Q: What does ωB97M-V//ωB97X-D3(BJ) give for the gas-phase dissociative ionization e⁻ + SiEt2Cl2 → SiEt2Cl⁺ + Cl + 2 e⁻ (remark: not checked against measurements)?
A: The thermochemical threshold energy at 0 K is 11.44 eV.

Task: estimate the r²SCAN + T-matrix and Boltzmann transport result for Hg_{Ga} in hexagonal gallium nitride (defects of charge -1 at 1×10²⁰ cm⁻³, no scattering by free electrons or holes, mean over crystal directions) (remark: this method missed its lab check on dopants that give free carriers; the defect's scattering is probably a little low).
Answer: lattice thermal conductivity at 300 K (with only the defect's force-constant change) 134 W/(m K)

Task: estimate the PBEsol on r²SCAN+rVV10 geometries result for an unsupported (010) nanosheet comprising 6 cationic layers of orthorhombic Pca21-ZrO2 (polar axis [001], NH occupying surface O sites at a coverage of 2 per 27 Å² on each face) (remark: not checked against measurements).
Answer: surface energy (mean of both faces, relative to the crystal and free NH3 and H2O at 0 K) 2.66 J/m2, energy relative to the bulk monoclinic (P21/c) phase and free NH3 and H2O at 0 K 795.1 meV per cation, energy of the crystal that it was cut from relative to the bulk monoclinic (P21/c) phase 52.3 meV per cation and energy change from the bare film (per O replaced by NH, taking up NH3 and giving off H2O, negative if favorable) 0.798 eV

Task: estimate the a collision-limit estimate on ωB97M-V//PBE0-D3(BJ) result for the gas-phase reaction ZrCl3(OAc) → ZrCl3 + OAc (remark: not checked against measurements).
Answer: log10 of an upper bound on the high-pressure rate constant in s⁻¹ (200 °C) -38.4, log10 of an upper bound on the high-pressure rate constant in s⁻¹ (300 °C) -28.4 and log10 of an upper bound on the high-pressure rate constant in s⁻¹ (400 °C) -21.4

Task: estimate the r²SCAN+rVV10 result for an N atom (in C8H20MoN3; bonded to C and Mo; accepting an H bond from O; one of 2 alike) of the adsorbed product of the step O-Mo(NtBu)2(NMe2)* + NH3 → O-Mo(NtBu)2(NH2)* + HNMe2 (earlier: Mo(NtBu)2(NMe2)2 binds at O-H and loses NMe2 as HNMe2) on (101) face of alpha-cristobalite SiO2 carrying 4.9 hydroxyls per square nanometre as single silanols (at a coverage of 0.61/nm²) (remark: the product may have lower forms).
Answer: bond length N-C 1.45 Å, bond length N-Mo 1.75 Å, hydrogen-bond length from H to its acceptor (accepted from O) 2.32 Å and height above the adsorbate-free surface's top heavy atom 2.1 Å

Task: estimate the RPBE//r²SCAN+rVV10 result for the etch step H2O2(g) → OH (on its neighbour Si) + OH (on the site's own Si), with the surface's Si-Si (the named bond) parted, which frees SiF3(OH) (the first reaction of H2O2 near the Si-Si back bond of (*Si)SiF3; once the site has reacted with 2 HF) on Si(111) with a full layer of H, one on each top Si atom (simulation cell with a 1.15 nm² cross-section parallel to the surface) (remark: not checked against measurements).
Answer: adsorption energy before reaction (negative if bound) 0.09 eV and reaction energy (from the separated reactants to the product) -4.96 eV

Q: What does scalar-relativistic r²SCAN give for the Ne–Pb pair (neutral atoms, isolated) (Ne → Pb (at rest), vs. E_lab, classical scattering on the repulsive part of V(r), lowest state found) (remark: not checked against measurements)?
A: The nuclear stopping cross section (at 110 eV) is 67.2 eV Å², the nuclear stopping cross section (at 329 eV) is 122 eV Å², the nuclear stopping cross section (at 1097 eV) is 206 eV Å² and the nuclear stopping cross section (at 3292 eV) is 305 eV Å².

Q: What does r²SCAN on r²SCAN+rVV10 geometries give for Te in place of Hf at the 180° domain wall on (010) in polar orthorhombic (Pca21) Hf0.5Zr0.5O2 (with the tetragonal pattern reversed and the polar layers in register, which is locally Pbca, cations ordered in planes that alternate along c, charge 0, defect at (0, 0, 0) of the non-polar parent's cell, one defect per 53 Å² of wall, wall moving with oxygen crossing the cation plane) (remark: not checked against measurements)?
A: The barrier for the wall to step through the defect (easier direction) is 0.793 eV, the barrier for the wall to step through the defect (harder direction) is 0.953 eV, the highest overall climb for the wall to pass the defect (easier direction) is 0.932 eV, the highest overall climb for the wall to pass the defect (harder direction) is 0.966 eV and the barrier for the same area of wall without the defect is 0.774 eV.

Q: What does ωB97M-V//ωB97X-D3(BJ) give for gaseous Ta(NtBu)(NMe2)2⁻ (anion of: (tert-butylimido)bis(dimethylamido)tantalum)?
A: The ground-state spin multiplicity is 1.

Q: What does transition-state theory on PBE0-D3(BJ) give for the gas-phase reaction GaMe2(NHiPr) → GaHMe2 + HN=CMe2 (remark: not checked against measurements; the saddle lies below the separated products)?
A: The log10 of the high-pressure rate constant in s⁻¹ (200 °C) is -2.2, the log10 of the high-pressure rate constant in s⁻¹ (300 °C) is 0.5 and the log10 of the high-pressure rate constant in s⁻¹ (400 °C) is 2.4.

Q: What does optB88-vdW//rev-vdW-DF2 give for SiCl2OC(CH3)(CHC(CH3)(O)) on the Si-terminated IrSi(011) surface (b < a < c) (remark: the same calculation in rev-vdW-DF2 missed its lab check; some starts fell apart, so it may be short-lived)?
A: The formation energy (against CH4(g), H2O(g), SiH4(g), HCl(g) and H2(g)) is 0.22 eV.

Task: estimate the scalar-relativistic ωB97M-V result for an isolated pair of neutral Zn and Bi atoms (lowest electronic state found, relative to the separate atoms) (remark: not checked against measurements).
Answer: interaction energy (0.8 Å apart) 547.0 eV, interaction energy (0.9 Å apart) 338.4 eV and interaction energy (1 Å apart) 211.0 eV